adsorbed Al(CH3)2ClI on the aluminum-terminated (001) surface of θ-phase CuAl2 precovered by 8.2 chlorine atoms per square nanometer (1.46 nm² cell) was studied in rev-vdW-DF2 (remark: the surface itself rearranges; the layer rearranges into a higher form than its reference, and a lower one may exist), where its q_Bader(ads) equals -0.67 e, its ΔWF on adsorption equals -0.16 eV and its highest harmonic vibrational frequency of the adsorbate equals 3022 cm^-1.
Within r²SCAN+rVV10, an N atom (in C8H18MoN2; bonded to C and Mo; one of 2 alike) of the adsorbed product of the step O-H* + O-Mo(NtBu)2(NMe2)* → (O)2Mo(NtBu)2* + HNMe2 (earlier: Mo(NtBu)2(NMe2)2 binds at O-H and loses NMe2 as HNMe2) on a-SiO2 (4.1 OH/nm²) (coverage 0.69 per nm²) (remark: one small patch, and a learned potential made the glass; the surface is metastable, as it has a lower form; the product may have lower forms) is found to have a bond distance R(N–C) of 1.45 angstrom, a bond distance R(N–Mo) of 1.74 angstrom and a z coordinate relative to the highest non-hydrogen atom of the slab without adsorbate of -0.5 angstrom.